DFT results

With PET-OMat-S (machine-learned potential), we obtain for the orthorhombic Ni2RuSi6(001) surface [Immm] (11.7 Å thick film) a surface energy per unit area of 1.45 J m-2.